Calculated properties

r2SCAN run on Sr3ZrTi2N6 in Pmmn finished: formation energy = -1.6 eV per atom
r2SCAN+rVV10 run on CaPb2O2Br2 in Pnma finished: formation energy = -1.8 eV per atom
r2SCAN+rVV10 run on zinc gold oxide ZnAu2O4 in I4_1/amd, (001) facet finished: semilocal ionisation potential IP = E_vac − E_V = 7.26 eV, EA (semi-local DFT) = 6.05 eV
r2SCAN run on Y5Si3C in P6_3/mcm finished: volume = 22 Å^3/atom